[HSE06 + SOC] Ag₃P₆Si₃Sn₂ in I-43m, mobile electrons: highest power factor over relaxation time (300 K) = 10 ×10¹⁰ W/(m K² s), highest power factor over relaxation time (600 K) = 28 ×10¹⁰ W/(m K² s), highest power factor over relaxation time (900 K) = 45 ×10¹⁰ W/(m K² s)
[r2SCAN meta-GGA] huntite-type Al₃B₄O₁₂Y: largest longitudinal e = 0.97 C/m², largest longitudinal d = 5.7 pC/N, largest shear d = 12.7 pC/N, size of hydrostatic d = 0.0 pC/N, largest longitudinal g = 56.6 mV m/N, largest thickness coupling k2 = 2.5 %
[r2SCAN meta-GGA] BiMnO₅V in P-1, O 1s core electrons, reference: IrO2, in space group 136: binding energy from the valence band top = 529.59 eV, binding energy shift = -0.41 eV, initial state part of the shift = -1.40 eV, screening part of the shift = 1.00 eV
[r2SCAN meta-GGA] SrPtSbO6 in P312, at 600 K (remark: metallic, and in good metals electrons carry most of the heat; the lattice part leaves out scattering by electrons, so may be too high): lattice thermal conductivity within one 100 nm grain (a) = 2.7 W/(m K), lattice thermal conductivity within one 100 nm grain (b) = 2.7 W/(m K), lattice thermal conductivity within one 100 nm grain (c) = 1.3 W/(m K)
[r²SCAN + SOC] rhombohedral BaCeO₃ in R-3c, mobile electrons (remark: The electrons are so heavy that they may hop rather than move in bands, which the calculation assumes): Seebeck coefficient at 900 K (doping 1e+18 per cm³) = -1020 μV/K, Seebeck coefficient at 900 K (doping 1e+19 per cm³) = -823 μV/K, Seebeck coefficient at 900 K (doping 1e+20 per cm³) = -625 μV/K, Seebeck coefficient at 900 K (doping 1e+21 per cm³) = -427 μV/K
[r2SCAN meta-GGA] Ag₂CuF₆ in P2₁/c: rms displacement at 298 K (Ag, a) = 0.110 Å, rms displacement at 298 K (Ag, b) = 0.107 Å, rms displacement at 298 K (Ag, c) = 0.097 Å, rms displacement at 298 K (Cu, a) = 0.102 Å, rms displacement at 298 K (Cu, b) = 0.098 Å, rms displacement at 298 K (Cu, c) = 0.091 Å
[HSE06 + SOC] rutile GeO2 in P42/mnm, holes: Seebeck coefficient at 300 K (doping 1e+18 per cm³) = 529 μV/K, Seebeck coefficient at 300 K (doping 1e+19 per cm³) = 333 μV/K, Seebeck coefficient at 300 K (doping 1e+20 per cm³) = 152 μV/K, Seebeck coefficient at 300 K (doping 1e+21 per cm³) = 45 μV/K
[r²SCAN and PBEsol+U] La2ScCrS6 in P21/c: static permittivity = 22.0